Calculated properties

compound  symmetry  case  theory  remark  formation energy [eV/atom]
Mg1 S3 Te1 Zn3  No. 156  -  vdW-DF3-opt1  doubtful: it includes the strain energy of another functional's geometry  -0.9
Co1 Pt2  No. 141  spins ferromagnetic  GGA-PBEsol  -  -0.1
C2 Pb2 Ti1 Zr3  No. 156  -  WC  -  -0.7
Ag1 Al6 Co1 Cu2  No. 156  -  LDA  -  -0.3